DFT results

We ran PBEsol on r²SCAN+rVV10 geometries on (001)-oriented polar orthorhombic Hf$_{0.5}$Zr$_{0.5}$O$_{2}$ (space group Pca2_1) between short-circuited (110)-oriented molybdenum electrodes (8 cation planes thick, ordered alloy, bcc Mo strained to fit the film, abrupt single-domain model, polarization counted from cubic fluorite, with 1/2 O removed and 1/2 F added for each outermost cation at its top interface, at the top electrode) (remark: the same calculation in r2SCAN+rVV10 missed its lab check; includes any change in the interface's bonding) and found that its n-type SBH difference between polarization states (away from minus toward the electrode) is 0.05 eV.
We ran r²SCAN+rVV10 on a wurtzite AlN (0001) film sandwiched between short-circuited SrO-terminated SrMoO$_{3}$(001) electrodes (8 cation planes thick, cubic perovskite SrMoO3 strained to fit the film, single domain) (remark: this method missed its lab check; an electrode reconstructed; an interface reacted; sensitive to spin; includes any change in the interface's bonding) and found that its n-type SBH difference between polarization states (away from minus toward the electrode) is 3.54 eV, its change in electron Schottky barrier height on polarization reversal, scaled to a thick film (P away from minus toward the electrode) is 4.17 eV and its effective screening length λ is 0.137 angstrom.
We ran r²SCAN+rVV10 on a polar Pca2_1 HfO$_{2}$(001) slab between the B faces of two TiB$_{2}$(0001) electrodes shorted together (t$_{FE}$ = 8 cation layers, TiB$_{2}$ (AlB$_{2}$ type) strained to the FE, abrupt interfaces, single domain, P referenced to Fm-3m fluorite) (remark: this method missed its lab check; includes any change in the interface's bonding) and found that its n-type SBH difference between polarization states (away from minus toward the electrode) is -0.51 eV, its change in electron Schottky barrier height on polarization reversal, scaled to a thick film (P away from minus toward the electrode) is -0.43 eV and its effective screening length λ is -0.035 angstrom.
When a tetragonal PbTiO$_{3}$(001) film (space group P4mm) between two short-circuited RuO$_{2}$-terminated SrRuO$_{3}$(001) electrodes (17 cation planes thick, ending in PbO, cubic perovskite SrRuO3 strained to fit the film, abrupt single-domain model, with Sr in place of all the outermost cations at its top interface, at the top electrode) is calculated with PBEsol with a finer k-mesh on r²SCAN+rVV10 geometries (remark: the same calculation in r2SCAN+rVV10 missed its lab check; carriers spilled into the film in r2SCAN+rVV10, so barriers and fields reflect a pinned band edge, not the interface; sensitive to spin; a band edge is near the Fermi level in r2SCAN+rVV10, so carriers may spill into the film; includes any change in the interface's bonding), the n-type SBH difference between polarization states (away from minus toward the electrode) is 1.52 eV.
We ran LDA on r²SCAN+rVV10 geometries on (0001)-oriented wurtzite Al$_{0.67}$Sc$_{0.33}$N between shorted (110)-oriented molybdenum electrodes (t = 6 cation layers, ordered zigzag chains of minority cations, bcc Mo strained to film, monodomain, abrupt interfaces) (remark: the same calculation in r2SCAN+rVV10 missed its lab check; the film is so thin that its interfaces distort its middle; includes any change in the interface's bonding) and found that its n-type SBH difference between polarization states (away from minus toward the electrode) is -0.45 eV.
When (111)-oriented polar orthorhombic Hf$_{0.5}$Zr$_{0.5}$O$_{2}$ (space group Pca2_1) between short-circuited (0001)-oriented ruthenium electrodes (6 cation planes thick, ordered alloy, hcp Ru strained to fit the film, abrupt single-domain model, polarization counted from cubic fluorite, with Si in place of all the outermost cations at its top interface, at the top electrode) is calculated with PBEsol on r²SCAN+rVV10 geometries (remark: the same calculation in r2SCAN+rVV10 missed its lab check; includes any change in the interface's bonding), the n-type SBH difference between polarization states (away from minus toward the electrode) is -0.60 eV.
When (001)-oriented polar orthorhombic HfO$_{2}$ (space group Pca2_1) between short-circuited (110)-oriented tantalum electrodes (8 cation layers thick, bcc Ta strained to match the film, single domain with abrupt interfaces, polarization relative to cubic fluorite) is calculated with r²SCAN+rVV10 (remark: this method missed its lab check; includes any change in the interface's bonding), the n-type SBH difference between polarization states (away from minus toward the electrode) is -0.48 eV, the change in electron Schottky barrier height on polarization reversal, scaled to a thick film (P away from minus toward the electrode) is -0.43 eV and the effective screening length λ is -0.035 angstrom.
When a slab of hexagonal wurtzite Al$_{0.86}$Sc$_{0.14}$N(0001) in contact on both sides with the (0001) surface of short-circuited ruthenium electrodes (single-domain film 8 cation planes thick, atomically sharp interfaces, less abundant cation ordered in zigzag chains, hexagonal close-packed ruthenium strained to match the film) is calculated with PBEsol on r²SCAN+rVV10 geometries (remark: the same calculation in r2SCAN+rVV10 missed its lab check; includes any change in the interface's bonding), the n-type SBH difference between polarization states (away from minus toward the electrode) is -0.31 eV.
We ran spin-polarized r²SCAN+rVV10 on geometries relaxed without spin on a short-circuited Pd(001)/KNbO$_{3}$(001)/Pd(001) capacitor with a tetragonal P4mm film (17 cation planes thick, ending in KO, fcc Pd strained to fit the film, abrupt single-domain model) (remark: the same calculation in r2SCAN+rVV10 missed its lab check; includes any change in the interface's bonding) and found that its n-type SBH difference between polarization states (away from minus toward the electrode) is 0.82 eV.
We ran PBEsol on r²SCAN+rVV10 geometries on a tetragonal PbTiO$_{3}$(001) film (space group P4mm) between two short-circuited IrO$_{2}$-terminated SrIrO$_{3}$(001) electrodes (ferroelectric thickness 17 cation layers, PbO terminal planes, cubic perovskite SrIrO$_{3}$ contacts strained to match the film, ideally abrupt interfaces, one domain) (remark: the same calculation in r2SCAN+rVV10 missed its lab check; a band edge is near the Fermi level in r2SCAN+rVV10, so carriers may spill into the film; includes any change in the interface's bonding) and found that its n-type SBH difference between polarization states (away from minus toward the electrode) is 0.97 eV.
When a shorted capacitor of tetragonal (P4mm) KNbO3 (001) between Au(001) electrodes (17 cation planes thick, ending in KO, fcc Au strained to fit the film, abrupt single-domain model) is calculated with PBEsol with a finer k-mesh on r²SCAN+rVV10 geometries (remark: the same calculation in r2SCAN+rVV10 missed its lab check; a band edge is near the Fermi level in r2SCAN+rVV10, so carriers may spill into the film; includes any change in the interface's bonding), the n-type SBH difference between polarization states (away from minus toward the electrode) is 0.31 eV.
When (0001)-oriented wurtzite AlN between shorted (111)-oriented molybdenum electrodes (film: 8 cation layers, single domain, electrodes: BCC Mo strained to film, interfaces: abrupt) is calculated with PBEsol on r²SCAN+rVV10 geometries (remark: the same calculation in r2SCAN+rVV10 missed its lab check; an electrode reconstructed; includes any change in the interface's bonding), the n-type SBH difference between polarization states (away from minus toward the electrode) is 0.01 eV.